chalcopyrite-type ZnSiP$_{2}$ was studied in DFT (r2SCAN), where its κ$_{L}$ along a at 300 K (BTE, r2SCAN) equals 27.62 W/(m K), its κ$_{lat}$,b (300 K, BTE, r2SCAN) equals 27.62 W/(m K), its lattice contribution to the c-axis thermal conductivity at 300 K from Boltzmann transport theory at the r2SCAN level equals 27.85 W/(m K), its phonon mean free path at which the normalized cumulative κ$_{L}$ reaches 0.5 (BTE with r2SCAN, T = 300 K) equals 515.4 nm, its κ$_{L}$ (avg., isotopically pure, 300 K, r2SCAN-BTE) equals 28.67 W/(m K) and its four-phonon contribution to the total scattering rate of heat-carrying phonons at 300 K (BTE, r2SCAN) equals 6.0 %. Within DFT (r2SCAN), La2MgSnO6 [P21/c] is found to have a κ$_{L}$ along a at 300 K (BTE, r2SCAN) of 4.98 W/(m K), a κ$_{lat}$,b (300 K, BTE, r2SCAN) of 4.21 W/(m K), a lattice contribution to the c-axis thermal conductivity at 300 K from Boltzmann transport theory at the r2SCAN level of 4.92 W/(m K), a phonon mean free path at which the normalized cumulative κ$_{L}$ reaches 0.5 (BTE with r2SCAN, T = 300 K) of 67.0 nm, a κ$_{L}$ (avg., isotopically pure, 300 K, r2SCAN-BTE) of 4.68 W/(m K) and a four-phonon contribution to the total scattering rate of heat-carrying phonons at 300 K (BTE, r2SCAN) of 4.7 %.